First-principles data

According to r²SCAN+rVV10, the reaction Zr* + 4 F* + HI(g) → Zr vacancy + ZrF3I(g) + HF(g) at a top Zr atom (originally bonded to 6 F; already out on the surface, 6.4 Å from its lattice site) on fluorinated monoclinic ZrO2(-111), with 18.0 F per nm² (in a rebuilt form of the surface, 1.33 nm² cell) (remark: this method missed its lab check on which materials etch; the surface has many rebuilt forms, and lower ones may exist; the surface is metastable, as it has a lower form) has an overall energy of reaction per atom etched of 2.83 eV.

According to r²SCAN+rVV10, the etch reaction SnF4(s) + Hdmae(g) → SnF3(dmae)(g) + HF(g) (dmae = 2-dimethylaminoethoxide) of solid SnF$_4$ in I4/mmm has an overall energy of reaction per atom etched of 1.24 eV.